Calculated properties

[hybrid DFT (HSE06)] diamond cubic Si in Fd-3m, interstitial Fe next to interstitial H, charge +1, spin 1, about Cs symmetry, nucleus: Si with 1 H at 1.72 Å, 1 Fe at 2.30 Å and 4 Si at 2.35 to 2.55 Å, 2.3 Å from the atom with the most spin (remark: the isotropic part lacks core polarization): isotropic hyperfine constant a(²⁹Si) = 27.1 MHz, ²⁹Si dipolar hyperfine coupling T (A∥ = a_iso + 2T) = -2.63 MHz